When the aqueous-phase reaction of HF with Ge(GeH3)3–OH (germanium cluster model) that breaks the Ge–O bond (with 3 extra water molecules treated explicitly, 1 mol L⁻¹ etchant, direct pathway involving no adduct) is calculated with ωB97M-V/SMD//B3LYP-D4 (remark: this method missed its lab check), the Gibbs energy of activation at 25 °C taken as the largest increase from the reactants or any preceding minimum is 74.5 kJ mol⁻¹, the log10 of the per-bond transition state theory rate in s⁻¹ at 25 °C in 1 M etchant is -0.3 and the log_10 of the second-order transition-state theory rate constant per bond in M⁻¹ s⁻¹ (25 °C, dilute limit) is -0.3. When the aqueous cleavage of the Si-O bond of Si(OH)2(O⁻)-OSiH3 (a cluster model of SiO2 in an alkali) by water (microsolvated by 3 additional waters, in pure water, associative channel) is calculated with ωB97M-V/C-PCM//B3LYP-D4 (remark: this method missed its lab check), the Gibbs energy of activation at 25 °C taken as the largest increase from the reactants or any preceding minimum is 49.4 kJ mol⁻¹ and the common logarithm of the transition-state theory (TST) rate per bond per second in pure water at 25 °C is 4.1. We ran PBE0-D3(BJ)/SMD//B3LYP-D4 on the aqueous cleavage of the Si-O bond of Si(CH3)2-O in the ring Si(CH3)2O(SiH2O)2 (a cluster model of a low-k organosilicate) by HF (microsolvated by 3 extra waters, 1 mol/L etchant, associative route) (remark: this method missed its lab check) and found that its Gibbs energy of activation at 25 °C taken as the largest increase from the reactants or any preceding minimum is 92.1 kJ mol⁻¹ and its log10 of the per-bond transition state theory rate in s⁻¹ at 25 °C in 1 M etchant is -3.3. We ran ωB97M-V/SMD//B3LYP-D4 on cleavage of the Si–O bond in Si(CH3)2(OH)-OSiH3, a molecular model of low-k organosilicate glass, by aqueous H3PO4 (with 3 extra water molecules treated explicitly, 1 mol L⁻¹ etchant, direct pathway involving no adduct) (remark: this method missed its lab check) and found that its Gibbs energy of activation at 25 °C taken as the largest increase from the reactants or any preceding minimum is 97.7 kJ mol⁻¹, its log10 of the per-bond transition state theory rate in s⁻¹ at 25 °C in 1 M etchant is -4.3 and its log_10 of the second-order transition-state theory rate constant per bond in M⁻¹ s⁻¹ (25 °C, dilute limit) is -4.3. When the aqueous oxidation of the Ga-As bond of Ga(OH)2(H2O)-AsH2 (a cluster model of GaAs) by H2O2 (2 further explicit waters, etchant at 1 mol/L, an alternative to the lowest path found, multistep oxidation) is calculated with ωB97M-V/SMD//B3LYP-D4 (remark: this method missed its lab check; probably too high, as this functional overestimates saddles with a long O-O bond; the metal has fewer neighbors than in many solids, so may react far more easily than its film; the metal may hold too few waters; ωB97M-V's barriers on metals are below measured ones), the Gibbs energy of activation at 25 °C taken as the largest increase from the reactants or any preceding minimum is 112.6 kJ mol⁻¹. When the aqueous cleavage of the Si-Si bond of Si(OH)F-Si on an edge of a ten-atom cage cut from silicon and capped with H, as on a (100) face (a cluster model of silicon) by OH⁻ (3 further explicit waters, etchant at 1 mol/L, associative path) is calculated with LC-ωPBE-D3(BJ)/SMD//B3LYP-D4 (remark: this method missed its lab check), the Gibbs energy of activation at 25 °C taken as the largest increase from the reactants or any preceding minimum is 61.6 kJ mol⁻¹ and the log10 of the per-bond transition state theory rate in s⁻¹ at 25 °C in 1 M etchant is 2.0. We ran LC-ωPBE-D3(BJ)/SMD//B3LYP-D4 on Si-N bond scission by aqueous H3PO4 in Si(NH2)3-N(SiH3)2 (a model cluster for Si3N4) (microsolvated by 3 extra waters, 1 mol/L etchant, associative route) (remark: this method missed its lab check; probably overstates the barrier, as another protonated group would leave first; ωB97M-V's Si-N barriers are far below those from measured etch rates) and found that its Gibbs energy of activation at 25 °C taken as the largest increase from the reactants or any preceding minimum is 66.2 kJ mol⁻¹ and its log10 of the per-bond transition state theory rate in s⁻¹ at 25 °C in 1 M etchant is 1.2. We ran r2SCAN-D4/SMD//B3LYP-D4 on aqueous Ge-Si oxidation by CH3CO3H (SiGe cluster model: Ge(SiH3)2(OH)-SiH3) (3 extra explicit H2O, [etchant] = 1 M, multistep oxidation pathway) (remark: this method missed its lab check; the vibrations don't confirm a saddle; ωB97M-V's barriers for Ge and SiGe are far above those from measured etch rates) and found that its Gibbs energy of activation at 25 °C taken as the largest increase from the reactants or any preceding minimum is 66.7 kJ mol⁻¹ and its log10 of the per-bond transition state theory rate in s⁻¹ at 25 °C in 1 M etchant is 1.1.